First-principles data

We ran LAK on r²SCAN geometries on an O atom (bonded to 3 Ga at 1.86 to 1.95 Å) (the lower in coupling of 2 such) in a-Ga-Zn-O (cation ratio Ga:Zn = 2:1) (quenched sample no. 5, free of defects) (remark: such values missed their lab check; a learned potential made the glass) and found that its ¹⁷O C_Q is 4.42 MHz. When interstitial H near the interface of GeO2 on Ge(111) (2.9 Å into the Ge from interface 1, bonded to 1 Ge at charge +1, bonded to 1 Ge at charge -1, Fermi level at the VBM of Ge, against H2 molecules) is calculated with r²SCAN (remark: one site in one model; not checked against measurements), the formation energy, charge state 0 is 1.17 eV and the formation energy, charge state -1 is 1.31 eV. We ran r²SCAN with HSE06 band edges on a Re-for-In substitution (ReIn) in AlInP2 in P-4m2 (dopant-favourable growth limit, (Δμ_Re, Δμ_In) = (-0.13, -0.1) eV with respect to the elements) (remark: not checked against measurements) and found that its defect formation enthalpy with the Fermi energy at midgap is 2.65 eV. We ran LAK on r²SCAN geometries on an O atom (bonded to 1 In, 2 Ga and 1 Zn; 2.39 Å from the defect) at an O vacancy holding one H (charge +1; as H on metal; the missing O was bonded to 1 In and 2 Ga; nearest metals Ga at 1.8 Å, In at 2.2 Å, Ga at 2.5 Å, Ga at 3.4 Å and Ga at 3.8 Å) in amorphous InGaZnO_x (In/Ga/Zn molar ratio 2/3/1) (remark: such values missed their lab check; a learned potential made the glass) and found that its ¹⁷O C_Q is -1.79 MHz. We ran r²SCAN+rVV10 on the band of the symmetric C-H stretch of CH2 bonded to C and O (the lower in wavenumber of 2 such; one mode per cell) at the reacting site after the step O-HfCl3* + glycol → O-HfCl2(OCH2CH2OH)* + HCl (earlier: HfCl4 binds at O-H and loses Cl as HCl) on SiO2(101) (α-cristobalite, 4.9 single silanols/nm²) (lateral cell size 1.6 nm²) (remark: not checked against measurements; the product may have lower forms) and found that its infrared intensity per cell for polarization perpendicular to the surface is 0.0 km/mol. When the N–N complex (NO–NO) in GaInO4Zn in P2/m (Ga and Zn ordered in rows, charge +2, spin 1, on the O site with 2 Ga and 2 Zn at a mean 1.99 Å and the O site with 3 In and 1 Zn at a mean 2.12 Å, about C1 symmetry, nucleus: N with 1 N at 1.29 Å, 1 Ga at 2.00 Å and 2 Zn at 2.08 to 2.19 Å, part of the defect, 1.29 Å from the atom with the most spin) is calculated with r²SCAN on HSE06 geometries (remark: the ground state is unsure), the quadrupolar coupling constant CQ for nitrogen-14 is 1.37 MHz and the integrated spin magnetization in the atom's Voronoi volume is 0.668 electrons. When an O atom (bonded to 3 In and 1 Zn; 3.02 Å from the defect) at an O vacancy (charge 0; the missing O was bonded to 3 In and 1 Zn; nearest metals In at 2.0 Å, In at 2.1 Å, Zn at 2.5 Å, In at 2.7 Å and Zn at 2.9 Å) in amorphous InGaZnO_x (In/Ga/Zn molar ratio 3/1/1) is calculated with r²SCAN (remark: not checked against measurements; a learned potential made the glass; it may ionize in a larger cell; with the core hole its sign may differ), the O 1s BE shift (initial state only) vs. mean O BE of the defect-free film is -0.06 eV and the initial-state ΔBE(O 1s) vs. the same atom without the defect is 0.08 eV. We ran binary-encounter-Bethe (BEB) theory on G0W0 levels//ωB97X-D3(BJ) on gaseous CoCp(PH3) (name: (cyclopentadienyl)(phosphine)cobalt) (remark: not checked against measurements) and found that its peak electron-impact TICS is 21.9 Å² and its electron energy at the ionization cross section maximum is 77 eV.